Computed values

1. near-interface C dangling bond (three C–Si back bonds) in polar-face 4H-SiC/SiO2 after H addition, 0.9 Å deep in 4H-SiC, interface 2, C-face (000-1) 4H-SiC/SiO2: HISS (remark: one site in one model; shallow levels aren't counted; a lower structure may be missing) energetically favored charge state across the whole 4H-SiC bandgap 0.00 e